Calculated properties

rhombohedral Ca2PdIn [R3m]
functional: r2SCAN+rVV10
colour CIELAB (L*): 73
colour CIELAB (a*): 5
colour CIELAB (b*): 8
colour CIELAB (C*): 10

tetragonal SrCuGa3 [I4mm]
functional: r²SCAN
colour CIELAB (L*): 81
colour CIELAB (a*): 3
colour CIELAB (b*): 5
colour CIELAB (C*): 6

tetragonal RuRh2Ga4 [I4/mmm]
functional: r²SCAN
colour CIELAB (L*): 79
colour CIELAB (a*): -1
colour CIELAB (b*): 1
colour CIELAB (C*): 2

rhombohedral LaScAu4In2 [R-3m]
functional: r²SCAN
colour CIELAB (L*): 82
colour CIELAB (a*): 2
colour CIELAB (b*): 11
colour CIELAB (C*): 11

monoclinic Y4SiTeSe2 [P2/m]
functional: r2SCAN+rVV10
colour CIELAB (L*): 62
colour CIELAB (a*): 1
colour CIELAB (b*): 3
colour CIELAB (C*): 4

tetragonal Ta5B2P [I4/mcm]
functional: r²SCAN
colour CIELAB (L*): 77
colour CIELAB (a*): 1
colour CIELAB (b*): 4
colour CIELAB (C*): 4

tetragonal Bi2Te [I41/amd]
functional: r2SCAN+rVV10
colour CIELAB (L*): 82
colour CIELAB (a*): 1
colour CIELAB (b*): 1
colour CIELAB (C*): 2

LaZr2Rh2 [I4/mmm]
functional: r²SCAN
colour CIELAB (L*): 77
colour CIELAB (a*): 1
colour CIELAB (b*): 3
colour CIELAB (C*): 3

tetragonal Mg3CuAu4 [P4/mmm]
functional: r²SCAN
colour CIELAB (L*): 93
colour CIELAB (a*): 0.00
colour CIELAB (b*): 4
colour CIELAB (C*): 4

monoclinic MgAg4Ga3 [C2/m]
functional: r²SCAN
colour CIELAB (L*): 91
colour CIELAB (a*): 0.00
colour CIELAB (b*): 0.00
colour CIELAB (C*): 0.00

orthorhombic Ag3In2Ga [Cmcm]
functional: r²SCAN
colour CIELAB (L*): 91
colour CIELAB (a*): 0.00
colour CIELAB (b*): 3
colour CIELAB (C*): 3

Y4Rh2Zn [P4/mmm]
functional: r²SCAN
colour CIELAB (L*): 71
colour CIELAB (a*): 15
colour CIELAB (b*): 3
colour CIELAB (C*): 15

orthorhombic BaCa2Ir [Cmcm]
functional: r2SCAN+rVV10
colour CIELAB (L*): 75
colour CIELAB (a*): -1
colour CIELAB (b*): 5
colour CIELAB (C*): 5

Y3CuGe3 [C2/m]
functional: r²SCAN
colour CIELAB (L*): 74
colour CIELAB (a*): -1
colour CIELAB (b*): 1
colour CIELAB (C*): 2

hexagonal Zr6AlSn2 [P-62m]
functional: r²SCAN
colour CIELAB (L*): 73
colour CIELAB (a*): 7
colour CIELAB (b*): 1
colour CIELAB (C*): 8

monoclinic Sr2LaYS4 [P2/m]
functional: r2SCAN+rVV10
colour CIELAB (L*): 38
colour CIELAB (a*): 10
colour CIELAB (b*): 13
colour CIELAB (C*): 16

Hf6SnC [R-3]
functional: r²SCAN
colour CIELAB (L*): 75
colour CIELAB (a*): 2
colour CIELAB (b*): 2
colour CIELAB (C*): 3

orthorhombic HfNb2Mn [Immm]
functional: r²SCAN
colour CIELAB (L*): 82
colour CIELAB (a*): -1
colour CIELAB (b*): -1
colour CIELAB (C*): 2

V2NiRh [P4/mmm]
functional: r²SCAN
colour CIELAB (L*): 85
colour CIELAB (a*): 0.00
colour CIELAB (b*): 3
colour CIELAB (C*): 3

Nb8Zn [I4/mmm]
functional: r²SCAN
colour CIELAB (L*): 83
colour CIELAB (a*): -1
colour CIELAB (b*): 7
colour CIELAB (C*): 7

tetragonal Fe5Co [P4/mmm]
functional: r²SCAN
colour CIELAB (L*): 78
colour CIELAB (a*): 0.00
colour CIELAB (b*): 3
colour CIELAB (C*): 3

Sc10Ge6C [P-31m]
functional: r²SCAN
colour CIELAB (L*): 74
colour CIELAB (a*): -1
colour CIELAB (b*): 0.00
colour CIELAB (C*): 2

Sc2RhZn [Pmma]
functional: r²SCAN
colour CIELAB (L*): 73
colour CIELAB (a*): 4
colour CIELAB (b*): 8
colour CIELAB (C*): 9

tetragonal Hf4FeCo3 [I4/mmm]
functional: r²SCAN
colour CIELAB (L*): 74
colour CIELAB (a*): -2
colour CIELAB (b*): -3
colour CIELAB (C*): 4

tetragonal LaY2ZrO [P4/mmm]
functional: r²SCAN
colour CIELAB (L*): 82
colour CIELAB (a*): -2
colour CIELAB (b*): 4
colour CIELAB (C*): 4

La2Au3GaGe4 [P-4m2]
functional: r²SCAN
colour CIELAB (L*): 80
colour CIELAB (a*): 1
colour CIELAB (b*): 0.00
colour CIELAB (C*): 1

O3-NaTiS2 [R-3m]
functional: r²SCAN
colour CIELAB (L*): 52
colour CIELAB (a*): -3
colour CIELAB (b*): -8
colour CIELAB (C*): 9

orthorhombic ZrGe [Cmcm]
functional: r²SCAN
colour CIELAB (L*): 76
colour CIELAB (a*): 0.00
colour CIELAB (b*): 4
colour CIELAB (C*): 4

BiGeTe3 [C2/m]
functional: r2SCAN+rVV10
colour CIELAB (L*): 85
colour CIELAB (a*): -1
colour CIELAB (b*): 1
colour CIELAB (C*): 1

La3ScTe4 [Cmmm]
functional: r2SCAN+rVV10
colour CIELAB (L*): 48
colour CIELAB (a*): 12
colour CIELAB (b*): 3
colour CIELAB (C*): 12

Cu3Ag [P21/m]
functional: r²SCAN
colour CIELAB (L*): 86
colour CIELAB (a*): 2
colour CIELAB (b*): 10
colour CIELAB (C*): 11

Y2PtGa [P4/mmm]
functional: r²SCAN
colour CIELAB (L*): 75
colour CIELAB (a*): 2
colour CIELAB (b*): 3
colour CIELAB (C*): 4